According to r2SCAN+rVV10, V₂Co₃ (space group I4/mmm) (under 8 GPa pressure) has a cell volume per atom of 11.0 Å³/atom.
At the r2SCAN level, MgYPdRh (space group F4̄3m) shows a cell volume per atom of 18.1 Å³/atom.
At the revTPSS level, Hf₄N (space group Pm3̄m) (-0.75% [001] uniaxial strain) shows a cell volume per atom of 17.7 Å³/atom.
At the SevenNet-l3i5 (machine-learned potential) level, Li₂BaSrAs₂ (space group P3̄m1) shows a cell volume per atom of 25.9 Å³/atom.
According to r2SCAN, TiIrAl (space group P6̄2m) has a cell volume per atom of 15.1 Å³/atom.
At the SCAN+rVV10 level, TiIr2Zn (space group P4/mmm) shows a cell volume per atom of 13.7 Å³/atom.
According to HSE06, Ga₄Al₃PAs₆ (space group R3m) (-1.5% [0001] uniaxial strain) has a cell volume per atom of 22.4 Å³/atom.
According to r2SCAN, Lu₂ScF₉ (space group R3̄) has a cell volume per atom of 13.2 Å³/atom.
According to SevenNet-0 (machine-learned potential), Ta₃W (space group Immm) has a cell volume per atom of 17.7 Å³/atom.
At the PBEsol level, Mo₂PtNi (space group Pmmm) shows a cell volume per atom of 13.9 Å³/atom.
At the rVV10 level, BaSr3Te2Br4 (space group Pm) shows a cell volume per atom of 38.1 Å³/atom.
According to r2SCAN, 211 MAX phase vanadium aluminum carbide (+3% [11̄00] uniaxial strain) has a cell volume per atom of 12.0 Å³/atom.